DFT results

vdW-DF3-opt1 gives MoIr3Al2(110) surface (P4/mmm, tetragonal) (10.2 Å thin film) (remark: doubtful: it includes the strain energy of another functional's geometry) a surface energy of 2.74 J/m². DFT-HSE06 predicts that Ti2Al3(100) surface (I4/mmm, tetragonal) (8.3 Å thin film) (remark: doubtful: it includes the strain energy of another functional's geometry) has a surface energy of 1.61 J/m². vdW-DF2 predicts that the (100) surface of LaZn3Si (I4mm) (4.2 Å film) (remark: doubtful: it includes the strain energy of another functional's geometry) has a surface energy of 1.06 J/m². DFT-HSE06 gives the (11-20) surface of Au2GeSb (R-3m) (4.0 Å film) (remark: doubtful: it includes the strain energy of another functional's geometry) a surface energy of 0.56 J/m². PET-MAD-S 1.6 (machine-learned potential) predicts that the (100) surface of ZrAsS (Immm) (5.4 Å film) has a surface energy of 1.24 J/m². PET-MAD-S 1.6 (machine-learned potential) gives V3Rh2Pt(110) surface (P4/mmm, tetragonal) (5.7 Å thin film) a surface energy of 2.79 J/m². EAM (force field) gives the (110) surface of Pt2Au (I4/mmm) (7.9 Å film) a surface energy of 1.06 J/m². DFT-PBEsol predicts that the (101) surface of Ca3La4 (I4/mmm) (7.4 Å film) has a surface energy of 0.73 J/m². PET-OMAD-S (machine-learned potential) gives the (110) surface of MgZr2Pt (P4mm) (4.7 Å film) a surface energy of 1.35 J/m². vdW-DF3-opt1 gives Hf2NbCN2(100) surface (I4mm, tetragonal) (9.5 Å thin film) (remark: doubtful: it includes the strain energy of another functional's geometry) a surface energy of 3.18 J/m². PET-OMat-S (machine-learned potential) predicts that Ru5PdGa6(001) surface (Immm, orthorhombic) (6.4 Å thin film) has a surface energy of 1.56 J/m². DFT-r2SCAN gives RbBiF6(11-20) surface (R-3, rhombohedral) (15.7 Å thin film) a surface energy of 0.12 J/m². DFT-HSE06 gives Hf6C5O(010) surface (C2/m, monoclinic) (14.6 Å thin film) (remark: doubtful: it includes the strain energy of another functional's geometry) a surface energy of 4.48 J/m². r2SCAN+SOC predicts that Cs2PdHgCl6(100) surface (I4/mmm, tetragonal) (14.8 Å thin film) (remark: doubtful: it includes the strain energy of another functional's geometry) has a surface energy of 0.18 J/m². r2SCAN+SOC predicts that Sr3MgIn(001) surface (Cmcm, orthorhombic) (11.5 Å thin film) (remark: doubtful: it includes the strain energy of another functional's geometry) has a surface energy of 0.50 J/m². BEEF-vdW gives Zr4ZnIn(110) surface (C2/m, monoclinic) (14.5 Å thin film) (remark: doubtful: it includes the strain energy of another functional's geometry) a surface energy of 1.52 J/m². DFT-HSE06 predicts that BaSrNCl(11-20) surface (R3m, rhombohedral) (7.9 Å thin film) has a surface energy of 0.50 J/m². DFT-r2SCAN gives Sc6Sn2O(0001) surface (P-3m1, trigonal) (20.4 Å thin film) a surface energy of 1.29 J/m². PET-MAD-S 1.6 (machine-learned potential) gives the (110) surface of Ru3GeSi2 (P4/mmm) (8.3 Å film) a surface energy of 1.67 J/m². DFT-PBEsol gives HfTiZnGa(100) surface (I-4m2, tetragonal) (8.2 Å thin film) a surface energy of 1.83 J/m². optB86b-vdW gives Sc5Ru4Rh(101) surface (P4/mmm, tetragonal) (9.3 Å thin film) (remark: doubtful: it includes the strain energy of another functional's geometry) a surface energy of 2.51 J/m². DFT (LDA) predicts that AlB2N2P(100) surface (I-4m2, tetragonal) (7.4 Å thin film) (remark: doubtful: it includes the strain energy of another functional's geometry) has a surface energy of 1.79 J/m². DFT (LDA) gives ZrCuGeAs(100) surface (P4/nmm, tetragonal) (5.5 Å thin film) (remark: doubtful: it includes the strain energy of another functional's geometry) a surface energy of 1.88 J/m². DFT-r2SCAN gives the (010) surface of BaRh2Si2 (P21/c) (6.6 Å film) a surface energy of 1.32 J/m².